{"compound": "RbSrTaSe4", "space_group": "P21/m", "method": "r²SCAN+rVV10", "atomic volume [Å^3/atom]": 32.4}
{"compound": "tetragonal Bi2 Cl1 O4 Sc1", "space_group": "P4/mmm", "method": "r²SCAN", "electron effective mass mn* (density of states) [mₑ]": 0.29, "effective DOS Nc (T = 300 K) [per cm³]": 3.9e+18, "energy distance from the lowest conduction band to the next [eV]": 2.04, "effective hole mass [mₑ]": 0.96, "density-of-states mass md* for holes [mₑ]": 1.8, "effective DOS Nv (T = 300 K) [per cm³]": 6.1e+19}
{"compound": "C10H10N4O", "space_group": "Cc", "method": "r²SCAN+rVV10", "bulk modulus K [GPa]": 14}
{"compound": "cubic thallium protactinium tantalum oxide Tl2PaTaO6", "space_group": "Fm-3m", "method": "r²SCAN", "thallium electric field gradient (Vzz) [×10²¹ V/m²]": 0.00, "protactinium electric field gradient (Vzz) [×10²¹ V/m²]": 0.00, "tantalum electric field gradient (Vzz) [×10²¹ V/m²]": 0.00, "oxygen electric field gradient (Vzz) [×10²¹ V/m²]": 0.87, "electric field gradient asymmetry η at the oxygen nucleus": 0.00, "size of the O NMR quadrupolar coupling CQ [MHz]": 0.537}